Calculated properties

Compound  Space group  System  Theory  Remark  Result
BaSrZnO2Br2  Cm  -  optB86b-vdW  doubtful: it includes the strain energy of another functional's geometry  mixing energy relative to Ba2ZnO2Br2 and Sr2ZnO2Br2 in the C2/m structure 5.783 meV/atom
Al5N2Sb3  Imm2  -  PET-OMat-S (machine-learned potential)  -  B0 73 GPa
NbCu3  I4/mmm  fixed NbAl3 cell  OFR2  -  density of states within about 0.2 eV of the Fermi energy 1.055 states/eV per atom; Fermi velocity averaged over the Fermi surface 2.604 10⁵ m/s
La2Rh2Ag  P2/m  -  PBEsol+DMFT  -  largest screened d-shell local moment in the paramagnetic phase 0.038 μ_B; largest unscreened (instantaneous) d-shell local moment 1.179 μ_B; quasi-particle mass in units of the bare band mass 1.057